DFT results

reaction CoCp(CO)* → Co(CO)* + (Cp)* on Co(0001)
functional: rev-vdW-DF2
remark: this method missed its lab check; the saddle has no imaginary mode on a rigid slab; the barrier may be far too high, as the path may not begin at the reactant's lowest pose
transition-state energy relative to the adsorbed reactant: 0.70 eV

the reaction SiCl3I* → SiCl3* + I* on Si-terminated Mo3Si(110)
functional: RPBE//rev-vdW-DF2
remark: an adsorbed state has a lower form, perhaps behind a barrier; DFT didn't follow the whole path; the reactant is unbound in this method, so this means little
transition-state energy relative to the adsorbed reactant: 0.30 eV

CCCCC* dissociation into CCCC* and C* on Ru(0001)
functional: RPBE//rev-vdW-DF2
transition-state energy relative to the adsorbed reactant: 1.07 eV

reaction Ni(acac)2* → Ni(CH3C(O)CC(CH3)O)(acac)* + H* on Al/Ni-terminated NiAl(110) precovered with 7.3 CH3 per nm², 1.64 nm² cell, acac: acetylacetonate
functional: r2SCAN+rVV10//rev-vdW-DF2
remark: the same calculation in rev-vdW-DF2 missed its lab check on clean surfaces' barriers
transition-state energy relative to the adsorbed reactant: 2.11 eV
ETS relative to the gas-phase reactant: 1.00 eV